Computed values

When a nanosheet of h-BN (thickness of 2 layers) is calculated with HSEsol, the calculated bandgap energy is 5.70 eV. Experimentally, BN (hexagonal, P63/mmc) has a band gap of 5.9 eV (monolayer, 298 K, approximate value). When tetragonal TiRu₃Al₂ intermetallic (P4/mmm) is calculated with SevenNet-l3i5 (machine-learned potential), the formation energy is -0.74 eV per atom. When a neutral K vacancy in KRuO3 (R-3) (70-atom cell) is calculated with r2SCAN+SOC (remark: doubtful: the cells may differ in a second way, such as a distortion that only some of them made, so their differences needn't come from the stated change), the average DOS within approximately ±0.4 eV of the Fermi level is 0.355 states/eV per atom. We ran PET-OMat-S (machine-learned potential) on La substituting for Mo in A15 Mo3Si (Pm-3n) (1 in 24) and found that its substitution energy is 3.77 eV. We ran GW (G₀W₀@r2SCAN) on Se substituting for O (site 4 of 4) in NaFeSO4F (P-1) (1 in 16) and found that its calculated widest band gap in the vicinity of the Fermi level is 4.420 eV and its calculated E_LUMO − E_HOMO is 4.420 eV. When the (110) face of monoclinic RuFeP₄ (ruthenium iron phosphide) (P2/m) (12.2 Å thick layer) is calculated with r2SCAN+rVV10, the WF is 5.06 eV. When Ca2NiCuSn4 (Amm2) is calculated with PET-OMat-S (machine-learned potential) (remark: without LO-TO splitting), the highest optical phonon frequency at Γ is 232 1/cm. When cubic RuH (ruthenium hydride) (Fm-3m) is calculated with r2SCAN meta-GGA, the a-axis lattice constant is 3.970 Å. When a neutral missing zinc atom in a sheet of ZnBr₂ (zinc bromide) (36-site supercell) is calculated with DFT-LDA, the electron affinity is 5.79 eV. When a nitrogen-for-carbon substitution (site 3 of 6) in rhombohedral C₆Ge₂Si₅Sn₃ (R3m) (dopant: N, 5.56%) is calculated with HSE06 hybrid DFT (remark: doubtful: the cells may differ in a second way, such as a distortion that only some of them made, so their differences needn't come from the stated change), the average DOS within approximately ±0.4 eV of the Fermi level is 0.122 states/eV per atom. We ran r2SCAN meta-GGA on tetragonal V₂Pt₉Ag intermetallic (P4/mmm) and found that its average DOS within approximately ±0.4 eV of the Fermi level is 0.874 states/eV per atom, its spin polarization around the Fermi energy is 28.03 % and its maximum spin magnetic moment on a single atom is 1.357 μB. When tetragonal PuTe₂ (plutonium telluride) (P4/nmm) is calculated with r2SCAN meta-GGA, the average DOS within approximately ±0.2 eV of the Fermi level is 0.842 states/eV per atom, the spin polarization around the Fermi energy is 84.28 % and the maximum spin magnetic moment on a single atom is 5.152 μB. We ran r2SCAN meta-GGA on the (010) face of monoclinic TlInTiF₆ (thallium indium titanium fluoride) (Cm) (12.1 Å thick layer) and found that its average distance from each atom to its closest neighbor is 2.028 Å, its slab thickness between the outermost nuclei is 11.69 Å and its minimum nearest-neighbour distance is 1.808 Å. When the (010) face of monoclinic LaY₅As₆ (lanthanum yttrium arsenide) (C2/m) (12.3 Å thick layer) is calculated with HSE06 hybrid DFT, the WF is 3.94 eV. We ran TPSS on InGa2BNP3 (P1) (remark: doubtful: it includes the strain energy of another functional's geometry) and found that its formation energy referenced to the Cm phases of Ga₃BNP₃ and In₃BNP₃ is 35.51 meV atom⁻¹. When triclinic As₃GeHg₂PSn (P1) is calculated with HSE06 hybrid DFT (remark: doubtful: it includes the strain energy of another functional's geometry), the formation energy referenced to the I-4 phases of Hg₂SnGeAs₄ and Hg₂SnGeP₄ is 3.763 meV atom⁻¹.